crystal  symmetry  system  theory  remark  result
monoclinic MgCdHgMnO₄  Cm  -  LDA  not the ground state  DOS near E_F (about ±0.2 eV) 0.190 states/eV per atom; degree of spin polarisation around E_F 58.84 %; largest on-site spin moment 4.352 μ_B
triclinic Zn₂Hf₂SO₅  P1  -  HSE  -  CBM effective mass 0.37 m_e
tetragonal Na₂Mg₂PAs  P4mm  -  LDA  -  calculated lowest direct bandgap 1.171 eV
tetragonal BaAgZnAs₂  I-4m2  -  GGA-PBEsol  -  ΔE_f -0.55 eV/atom
HfAuIn  P4/nmm  -  rSCAN  -  DOS near E_F (about ±0.2 eV) 0.332 states/eV per atom
orthorhombic ZrSi₂C₃  Imm2  -  PET-OMat-S (machine-learned potential)  without LO-TO splitting  highest optical phonon frequency at Γ 776 cm^-1
hexagonal ordered Ga₀.₅Al₀.₅Se  P-6m2  -  rVV10  -  calculated bandgap energy 0.81 eV
monoclinic BaSr₅SPo₃Te₂  Cm  -  PET-MAD-S 1.6 (machine-learned potential)  -  G_VRH 21.16 GPa; isotropic Young's modulus in the Voigt–Reuss–Hill (VRH) scheme 52.88 GPa; Poisson's ratio (Voigt–Reuss–Hill average) 0.249; polycrystalline P-wave velocity 3.400 km s⁻¹; v_t (polycrystal) 1.965 km s⁻¹; Θ_D (elastic) 193.8 K
Zn2Co2N  P4/mmm  -  MACE-MPA-0 (machine-learned potential)  -  V/N 11.2 Å3/atom
monoclinic Rb₂Li₂GeO₄  C2/m  -  MACE-MPA-0 (machine-learned potential)  -  frequency of the lowest Γ-point optical mode (negative values denote imaginary frequencies) -118.6 cm^-1
rhombohedral MgZn₄S₃Se₂  R3m  +2.4% uniaxial strain along [1-100]  r²SCAN  -  calculated lowest direct bandgap 2.022 eV
cubic yttrium disilicate (Y₂Si₂O₇)  Fd-3m  -  r²SCAN  -  hole effective mass (harmonic mean over directions) 1.489 m_e
triclinic Pd₂In  P-1  -  SevenNet-0 (machine-learned potential)  -  V/N 17.1 Å3/atom
rhombohedral BaPdZn₂  R3m  -  HISS  -  DOS near E_F (about ±0.2 eV) 0.484 states/eV per atom; Fermi-surface average of v_F 6.525 10⁵ m/s
CuAl2Se3Br  Cm  -  SevenNet-0 (machine-learned potential)  -  B_0 34 GPa
3R-molybdenum diselenide  -  -0.75% uniaxial strain along [11-20]  GFN1-xTB (tight binding)  -  V/N 20.1 Å3/atom
AgAlSeS  I212121  -  HSE  -  calculated bandgap energy 2.70 eV
tetragonal Cs₂CaCdP₂  P-4m2  -  PET-OMAD-S (machine-learned potential)  without LO-TO splitting  highest optical phonon frequency at Γ 284 cm^-1
hexagonal MnIn  P6/mmm  -  HISS  -  magnetic moment 2.12 μ_B/atom
hexagonal Hf₂SiO  P6₃/mmc  +1.5% biaxial strain in the (0001) plane, other dimensions held  PET-OMat-S (machine-learned potential)  -  strain-induced change in total energy 6.671 meV per atom; average in-plane stress (tensile positive) 4.644 GPa
MgYPdRh  F-43m  -  WC  doubtful: the average over energy may be far from the value at the Fermi level itself, and can even change the other way  DOS near E_F (about ±0.2 eV) 0.480 states/eV per atom
orthorhombic Sc₄As₃Se  Cmmm  -  optB86b-vdW  -  DOS near E_F (about ±0.2 eV) 0.256 states/eV per atom
orthorhombic InGa₃As₂Sb₂  Amm2  at 2 GPa  r²SCAN  without LO-TO splitting  highest optical phonon frequency at Γ 240 cm^-1
BaMn2Sn2  I4/mmm  +1.5% shear strain between [100] and [001]  MACE-MPA-0 (machine-learned potential)  without LO-TO splitting  highest optical phonon frequency at Γ 167 cm^-1